First-principles data

We ran r2SCAN+D4 on platinum gold telluride (PtAuTe$_4$) in P$\bar{3}$m1, no. 164 and found that its mass per unit volume is 9.82 g/cm³, its formation energy with respect to competing phases is 21 meV/atom and its Fermi-level density of states is 0.51 per eV per atom.
We ran r2SCAN meta-GGA on BeSi$_3$As$_2$ in I$\bar{4}$m2, no. 119 and found that its formation enthalpy is -0.18 eV per atom.
We ran an index that was given by hand on molybdenum rhenium nitride (Mo$_4$ReN$_3$) in P3m1, no. 156 (gap: HSE06, wavelength: 365, period: 100, width: 30, height: 150) (remark: with an index that was given by hand) and found that its extinction ratio of the wire grid at 365 nm is 56.9 dB, its optical transmission through the wire-grid polarizer (WGP) at 365 nm is 58 %, its film n at 365 nm is 3.99 and its k$_{film}$(365 nm) is 2.63.
We ran r2SCAN+rVV10 on As$_2$TeS$_2$ in C2, no. 5 and found that its modulus of elasticity in shear is 12 GPa and its modulus of elasticity in tension is 31 GPa.
When calcium monocarbide (CaC) in C2/c, no. 15 is calculated with r2SCAN meta-GGA, the formation energy with respect to competing phases is 39 meV/atom and the Fermi-level density of states is 0.21 per eV per atom.
We ran r2SCAN, of the electrons alone, at long wavelengths on MgNb2O6 in P42/mnm and found that its optical anisotropy Δn is 0.109 and its refractive index n is 2.324.
When Bi2Te3·4H2O in Cm is calculated with optB86b-vdW, the mean atomic volume is 17.3 Å³ per atom.
When Cu3WO6 in Pa-3 (temperature: 300) is calculated with Boltzmann equation in r2SCAN+U, the mean relative phonon linewidth at 300 K (r2SCAN+U) is 5.6 % and the wave-like tunneling fraction of the lattice thermal conductivity at 300 K from the Boltzmann transport equation with r2SCAN+U is 34.77 %.
We ran harmonic phonons (r2SCAN, with PBEsol+U's Born charges) on CuNb2O6 in I222 and found that its lowest optical phonon frequency ω$_{opt}$(Γ) in r2SCAN (< 0 if imaginary) is 52 cm-1, its highest optical phonon frequency at the Gamma point calculated with r2SCAN without LO/TO splitting is 909 cm-1, its lowest cell-doubling phonon frequency (r2SCAN, negative if imaginary) is 50 cm-1, its largest imaginary phonon frequency (r2SCAN, given as negative, 0 if none) is 0 cm-1, its maximum phonon energy ħω_max (r²SCAN) is 920 cm-1 and its first moment of the normalized r2SCAN phonon density of states is 366 cm-1.
When yttrium beryllium iodide (Y$_6$BeI$_{12}$) in R$\bar{3}$, no. 148 is calculated with r2SCAN meta-GGA, the calculated energy band gap is 0.68 eV.
When the BeSiAs$_2$(101) surface in P$\bar{4}$m2, no. 115 is calculated with r2SCAN meta-GGA (remark: may be polar), the E$_{surf}$ is 1.23 J m⁻².
We ran r2SCAN meta-GGA on ScTi$_2$W$_2$MoC$_6$ in P6$_3$/mmc, no. 194 and found that its mass per unit volume is 8.99 g/cm³, its formation energy with respect to competing phases is 11 meV/atom, its atomisation energy per atom is 7.28 eV per atom and its Fermi-level density of states is 0.33 per eV per atom.
We ran r2SCAN meta-GGA on bismuth scandium selenide (BiSc$_6$Se$_5$) in C2/m, no. 12 and found that its formation enthalpy is -1.62 eV per atom.
We ran r2SCAN+U on K3Ni2O4 in Cmcm and found that its magnetization M is 0.00 Bohr magnetons per atom.
When BiSbSeS$_3$ in C2/m, no. 12 is calculated with r2SCAN+rVV10, the mean atomic volume is 24.9 Å³ per atom.
When thulium sulfide (Tm$_4$S$_3$) in Pm$\bar{3}$m, no. 221 is calculated with r2SCAN with the coupling to phonons, the electronic specific heat coefficient γ calculated with r2SCAN is 9.83 mJ/(mol K²).